Q: What does r2SCAN give for NbPt (P4/nmm, tetragonal)?
A: The atomic volume is 17 Å³ per atom.

Task: estimate the r2SCAN+SOC result for AgHg2LuSe2S2 (Cm).
Answer: atomic volume 27 Å³ per atom

Task: estimate the SevenNet-l3i5 (machine-learned potential) result for Al<sub>2</sub>PTaO<sub>8</sub> (Cmmm, orthorhombic).
Answer: ΔH<sub>f</sub> -2.5 eV per atom

Task: estimate the PBEsol result for Ca<sub>2</sub>AgGaTe<sub>4</sub> (I-42m, tetragonal).
Answer: ΔH<sub>f</sub> -0.7 eV per atom

Q: What does HSE06 give for LiLa<sub>2</sub>FeO<sub>6</sub> (R-3, rhombohedral) (remark: not the ground state)?
A: The maximum local spin moment is 2.713 μB.

Q: What does HSE06 give for V<sub>2</sub>IrC (R3m, rhombohedral) (uniaxial strain ε = -0.5% along [11-20])?
A: The lowest zone-centre optic mode frequency (negative when imaginary) is 133.8 cm^-1.

Task: estimate the PBEsol result for ordered CaC<sub>2</sub>N<sub>2</sub>Se<sub>1.5</sub>S<sub>0.5</sub> (P1, triclinic) (remark: doubtful).
Answer: electron band mass 1.23 m_e

Q: What does r2SCAN give for YTiCu (P4/nmm, tetragonal) (cell parameters taken from YScCu)?
A: The density of states within about 0.2 eV of the Fermi energy is 0.773 states/eV per atom, the spin polarization ratio near the Fermi energy is 30.31 % and the maximum local spin moment is 0.379 μB.